tantalum disilicide (TaSi₂) in P6₂22, No. 180, vacancy-mediated Pd diffusion, substituting for Ta, as a complex with a vacant Ta site / r²SCAN / Bader charge on Pd in the most stable configuration -0.58 e / magnetic moment of the palladium atom in the minimum-energy configuration 0 μB / relaxation volume in the lowest-energy state -5.4 Å3 / minimum Pd-Si distance in the ground state 2.55 angstrom / minimum Pd-Ta distance in the ground state 3.22 angstrom
bare Pd(111), surface Pd atom (bonded to 9 Pd, and to 2 C of the adsorbate; 0.2 Å above the adsorbate-free surface's top heavy atom) beside intact adsorbed hexafluoroacetylacetone (enol), coverage 0.95 per nm² / r2SCAN on r2SCAN+rVV10 geometries / Q_Bader of Pd (ground state) 0.06 e / Bader charge on Pd in the core-hole state, including the charge of the hole 0.23 e
niobium diboride (NbB₂) in P6/mmm, No. 191, Pd substituting for B / r²SCAN / Pd Bader charge -1.20 e / local magnetic moment on Pd 0 μB / relaxation volume 14.0 Å3 / minimum Pd-B distance 2.01 angstrom / minimum Pd-Nb distance 2.61 angstrom
Ti₂AlN in P6₃/mmc, No. 194, diffusion of interstitial Pd / r²SCAN / Bader charge on Pd in the most stable configuration -3.09 e / magnetic moment of the palladium atom in the minimum-energy configuration 0 μB / relaxation volume in the lowest-energy state 14.7 Å3 / minimum Pd-Al distance in the ground state 2.24 angstrom / minimum Pd-Ti distance in the ground state 2.82 angstrom
interstitially incorporated Pd in amorphous Hf₄₁Si₁₁N₄₈, starting positions at the largest voids, after relaxation, mean over sites / r²SCAN (remark: a learned potential made the glass) / Bader charge of Pd at rest -0.84 e / QTAIM atomic volume of Pd at the equilibrium position 22.4 Å3 / atomic magnetic moment of Pd at a local energy minimum 0 μB / shortest Pd–X distance (X = any atom), relaxed geometry 2.24 angstrom
Ni₂Al₃ in P-3m1, No. 164, vacancy-mediated Pd diffusion, substituting for Al, as a complex with a vacant Al site / r²SCAN / Bader charge on Pd at the saddle point -0.81 e / transition-state palladium magnetic moment 0 μB / relaxation volume ΔV_rel at the transition state -1.4 Å3 / d_min(Pd-Ni) at the TS 2.45 angstrom / d_min(Pd-Al) at the TS 2.56 angstrom
amorphous Ru₈₀P₂₀ with one Ru atom replaced by Pd, site-averaged / r²SCAN (remark: a learned potential made the glass) / q_Bader(Pd) -0.23 e / volume of the Bader basin of Pd 14.6 Å3 / Pd magnetic moment 0 μB / distance between Pd and the closest atom 2.38 angstrom